the gas-phase dissociative electron attachment e⁻ + SiMe3(StBu) → SiMe2(StBu) + CH3⁻ by B2GP-PLYP-D3(BJ)//ωB97X-D3(BJ) (remark: not checked against measurements) → thermochemical threshold at 0 K 3.76 eV
rhombohedral aluminium fluoride, point defect Ni_Al by DD-RSH-CAM (remark: this method missed its lab check on levels) → ZPL of the conduction-band-to-defect transition (initial charge state 0) 8.48 eV, E_rel (e⁻ capture at q = 0) 1.55 eV, average phonon energy ⟨ħω⟩ for electron trapping at a defect of charge 0 92 meV, Huang–Rhys factor S (lower bound, electron capture, q = 0) 16.8, classical nonradiative multiphonon (NMP) barrier for electron capture in charge state 0 7.73 eV, photoluminescence peak energy for radiative recombination of a conduction-band electron with the defect in charge state 0 6.93 eV
CaIrSn₂ in Cmcm, r2SCAN cell and atomic positions, with b > c > a by LAK → specific Sharvin conductance, (111) plane 0.410 ×10¹⁵ S/m²
am-Ga₂O₃, Ga atom (neighbours O at 1.87, 1.89, 1.89, 1.91 and 2.16 Å; nearest metal Ga at 2.80 Å; 4.59 Å from the defect) at an O vacancy (charge +1; the missing O was bonded to 3 Ga; nearest metals Ga at 1.7 Å, Ga at 2.3 Å, Ga at 3.1 Å, Ga at 3.3 Å and Ga at 3.6 Å) by LAK on r2SCAN geometries (remark: a learned potential made the glass; this form is never the stable one in HSE06) → spin-up minus spin-down s-electron count in the atomic PAW sphere 0.002 electrons, α minus β p-electron population in the atom's PAW sphere 0.002 electrons, d-orbital spin population in the atom's PAW sphere 0.001 electrons
wurtzite Al0.75Sc0.25N with Si on 6.25% of the cation sites and compensating vacancies on 2.08% of the cation sites, (0001) film at -3% biaxial strain, one quasi-random Al32Sc12Si3N48 cell by HSE06 on r2SCAN+rVV10 geometries (remark: this method missed its lab check) → calculated VBM–CBM gap (counting any defect levels) 3.86 eV
the reaction MoOCl4* → MoCl4* + O* on Mo(110) precovered with 5.3 Cl per nm², 1.12 nm² cell by harmonic transition-state theory on rev-vdW-DF2 (remark: this method missed its lab check on clean surfaces' barriers; the layer rearranges into a higher form than its reference, and a lower one may exist; it may split as it lands; the saddle has no imaginary mode on a rigid slab; the barrier may be too low, as DFT didn't follow the whole path) → log10 of the rate constant of the forward reaction in s⁻¹ at 200 °C 7.8, log10 of the rate constant of the forward reaction in s⁻¹ at 300 °C 8.7, log10 of the rate constant of the forward reaction in s⁻¹ at 400 °C 9.2, log10(k_rev/s⁻¹) at 300 °C, per site at unit coverages 1.9
polar orthorhombic Hf₀.₅Zr₀.₅O₂ (space group 29) with a cation-site Ge fraction of 6.25%, polar-phase (111) in-plane lattice, ε_∥ = +1%, this phase in its lowest-energy epitaxial orientation, single quasirandom Hf₁₅Zr₁₅Ge₂O₆₄ supercell by r2SCAN (remark: not checked against measurements) → energy difference from the polar Pca2_1 film, E − E_film(Pca2_1) 0.0 meV per formula unit
pyrrole adsorbed on W(110), with half a layer of O in threefold hollows (2×1), molecular adsorption, coverage 0.88 nm⁻² by r2SCAN+rVV10 → energy cost of deforming the surface to its adsorbed geometry 0.12 eV, adsorbate preparation energy 0.12 eV, adsorbate-surface interaction energy relative to the deformed fragments -1.20 eV, nonlocal dispersion component of E_ads -0.47 eV